Computed values

1. ZnBeTe2 [Pna21, #33]: r²SCAN hole conductivity effective mass (directional harmonic mean) 0.343 m_0
2. Li7TaO6 [R3]: rVV10 hole conductivity effective mass (directional harmonic mean) 1.167 m_0
3. beta-beryllium oxide, +3% (100) biaxial strain, out-of-plane dimension fixed: PBEsol hole conductivity effective mass (directional harmonic mean) 3.714 m_0, median optical transition energy E_med 13.14 eV, E_strain 18.76 meV/atom, average in-plane normal stress (+ tensile, − compressive) 13.66 GPa
4. Sr3Mg2Li2As4 [P-3m1]: PBEsol hole conductivity effective mass (directional harmonic mean) 0.289 m_0
5. AgLiAl2O4 [P-6m2, #187]: AK13 (remark: doubtful) hole conductivity effective mass (directional harmonic mean) 3.564 m_0
6. SrBaS2O8 [P-3m1, #164]: HSE06 (remark: doubtful) hole conductivity effective mass (directional harmonic mean) 2.909 m_0
7. HgCdBe2Se4 [I-42m, #121]: PBEsol hole conductivity effective mass (directional harmonic mean) 0.228 m_0, G_VRH 26.52 GPa, VRH Young's modulus 69.87 GPa, elastic constant C11 83.09 GPa, elastic constant C12 49.35 GPa
8. GaY3O6 [Cmc21, #36]: r²SCAN (remark: doubtful) hole conductivity effective mass (directional harmonic mean) 1.901 m_0
9. C2Cl16Si6 [P-1], at 3 GPa: GAM (remark: doubtful) hole conductivity effective mass (directional harmonic mean) 2.821 m_0
10. CdSr2H6 [I4/mmm, #139]: SCAN+rVV10 hole conductivity effective mass (directional harmonic mean) 0.305 m_0
11. Ca2PI [P3m1, #156]: SCAN (remark: doubtful) hole conductivity effective mass (directional harmonic mean) 1.221 m_0
12. tin(II) oxalate [C2/c, #15], (001) in-plane biaxial strain of -1%: r2SCAN+rVV10 (remark: doubtful) hole conductivity effective mass (directional harmonic mean) 1.505 m_0